DFT results

Q: What does DFT-HSE06 give for monoclinic Na2PdO3 (space group #12)?
A: The computed VBM–CBM gap is 2.75 eV.

Task: estimate the PBEsol+D3(BJ)+SOC result for cubic CaBeSi (space group #216).
Answer: electron effective mass 0.37 m_0

Q: What does r²SCAN+rVV10 give for cubic Li2Po (space group #225)?
A: The computed VBM–CBM gap is 2.48 eV.

Task: estimate the DFT (LDA) result for SrCaGaSbO6 (space group I-4).
Answer: computed VBM–CBM gap 1.93 eV

Q: What does DFT-r2SCAN give for La4SeS3F4 (space group Fmm2)?
A: The volumetric mass density is 5.499 g cm⁻³, the average nearest-neighbor distance is 2.637 Å, the cell parameter a is 8.152 Å, the unit-cell edge length b is 8.312 Å, the lattice parameter c is 14.38 Å and the average distance between S and its 12 nearest neighbours is 3.144 Å.

Q: What does DFT-HSE06 give for tetragonal Cu4ZrS4 (space group #121) (-0.8% (110) biaxial strain)?
A: The computed VBM–CBM gap is 2.78 eV.

Q: What does SevenNet-0+D3(BJ) (machine-learned potential) give for InAl2As2P (space group Pm)?
A: The ΔHf is -0.38 eV/atom.

Q: What does DFT-r2SCAN give for TiAuIn2 (space group P4/mmm)?
A: The electronic DOS in a window of about ±0.2 eV centered on the Fermi energy is 0.534 states/eV per atom and the average Fermi velocity is 4.504 10⁵ m/s.

Task: estimate the DFT (LDA) result for trigonal Co2Al2Si (space group #164) (ε_[0001] = +2%, uniaxial).
Answer: cell volume per atom 12.5 Å3/atom

Q: What does PET-OMat-S (machine-learned potential) give for monoclinic Ca2Bi2O7 (space group #12)?
A: The Voigt–Reuss–Hill shear modulus is 22.21 GPa, the Hill-averaged Young's modulus is 60.03 GPa, the ν_VRH is 0.352, the polycrystalline longitudinal sound velocity is 4.389 km/s, the transverse acoustic velocity vT in polycrystalline form is 2.099 km/s and the ΘD (elastic) is 266.8 K.

Q: What does DFT-HSE06 give for Pb3CdSe4 (space group C2/m) (-1.5% biaxial strain in the (010) plane) (remark: doubtful: the k-points may have missed a band edge, or a crossing of bands)?
A: The computed VBM–CBM gap is 1.26 eV.

Q: What does DFT-PBEsol give for Tl2SBr5Cl (space group I4mm) (remark: doubtful: the cell and its end members may not have kept one structure)?
A: The energy of mixing ΔE_mix (reference states: Tl2SCl6 and Tl2SBr6, both in space group Fm-3m) is 2.051 meV per atom.

Q: What does PBEsol+DMFT give for monoclinic MgVBr4 (space group #10)?
A: The maximum dynamically screened moment of a d shell in the paramagnetic state is 2.989 μ_B and the largest instantaneous d-shell magnetic moment is 3.072 μ_B.

Q: What does DFT-PBEsol give for hcp Au (ε_[11-20] = +1%, uniaxial) (remark: without LO-TO splitting)?
A: The ω_max(Γ) is 146 cm^-1.

Task: estimate the DFT-PBEsol result for tetragonal NiZn2Si (space group #139).
Answer: cell volume per atom 12.5 Å3/atom

Task: estimate the DFT-PBEsol result for tetragonal MnCo5Sb (space group #123) (remark: doubtful: the cells may be in different spin or electronic states, so their differences needn't come from the stated change).
Answer: magnetic moment 0.02 Bohr magnetons per atom

Task: estimate the BLYP result for trigonal NbMo2SiC4 (space group #156).
Answer: electronic DOS in a window of about ±0.2 eV centered on the Fermi energy 0.128 states/eV per atom

Q: What does HSEsol+SOC give for Sn3S3Se2Te (space group P3m1)?
A: The electronic DOS in a window of about ±0.2 eV centered on the Fermi energy is 0.130 states/eV per atom.

Q: What does optB86b-vdW give for monoclinic Ti6Al3CN2 (space group #8)?
A: The electronic DOS in a window of about ±0.4 eV centered on the Fermi energy is 0.472 states/eV per atom.

Task: estimate the DFT-HSE06 result for rhombohedral Mg2Hg5STe6 (space group #160).
Answer: computed VBM–CBM gap 0.00 eV

Q: What does DFT-PBEsol give for monoclinic Cs2OsO2F4 (space group #12)?
A: The wavenumber of the lowest-lying optical phonon at the Brillouin zone centre (negative if imaginary) is 51.26 cm^-1.

Q: What does DFT (LDA) give for triclinic GaB4As3PSb (space group #1) (remark: doubtful: it includes the strain energy of another functional's geometry)?
A: The energy of mixing ΔE_mix (reference states: GaB4P4Sb and GaB4As4Sb, both in space group I-4) is 1.435 meV per atom.

Task: estimate the rSCAN result for WCu (space group Pmmn) (remark: doubtful: it includes the strain energy of another functional's geometry).
Answer: ΔHf 0.35 eV/atom

Q: What does DFT-r2SCAN give for tetragonal CdHgS2 (space group #115)?
A: The c-axis phonon thermal conductivity κph at room temperature is 1.108 W/m·K.

Q: What does DFT-HSE06 give for SrFeN (space group P4/nmm)?
A: The magnetic moment is 1.05 Bohr magnetons per atom.

Q: What does DFT (LDA) give for trigonal NbWS3Se (space group #156)?
A: The electronic DOS in a window of about ±0.2 eV centered on the Fermi energy is 0.509 states/eV per atom.

Q: What does r²SCAN-L give for tetragonal FeCoPd2P2 (space group #115)?
A: The electronic DOS in a window of about ±0.4 eV centered on the Fermi energy is 0.603 states/eV per atom.

Q: What does DFT-PBEsol give for cubic SrCa3Ag (space group #221) (remark: without LO-TO splitting)?
A: The ω_max(Γ) is 207 cm^-1.

Task: estimate the DFT-PBEsol result for tetragonal MoTaO4 (space group #113).
Answer: ΔHf -2.34 eV/atom

Q: What does DFT-PBEsol give for orthorhombic Co2N (space group #58) (+0.8% (001) biaxial strain)?
A: The electronic DOS in a window of about ±0.2 eV centered on the Fermi energy is 0.877 states/eV per atom, the E(ε) − E(0) is 1.393 meV per atom and the average in-plane stress (tensile positive) is 3.145 GPa.

Task: estimate the DFT-r2SCAN result for orthorhombic RuAsP (space group #31) (+2% (001) biaxial strain).
Answer: longest center-to-vertex distance in the Ru coordination polyhedron 2.535 Å and strain perpendicular to the (001) plane -0.652 %

Q: What does PBEsol0+SOC give for tetragonal CdHg2ZnS4 (space group #121)?
A: The wavenumber of the lowest-lying optical phonon at the Brillouin zone centre (negative if imaginary) is 37.18 cm^-1.